a-InGaZnO$_{4}$ obtained at a quenching rate of 3 K ps⁻¹, O atom (bonded to 1 In, 2 Ga and 1 Zn; 2.90 Å from the defect) at an O vacancy (charge +2; the missing O was bonded to 1 In, 1 Ga and 1 Zn; nearest metals Zn at 2.3 Å, Zn at 2.8 Å, Ga at 3.0 Å, Ga at 3.0 Å and In at 3.2 Å)
functional: LAK on r²SCAN geometries
remark: such values missed their lab check; a learned potential made the glass; the sign means little, as η is near 1
¹⁷O quadrupolar coupling constant C_Q: -2.54 MHz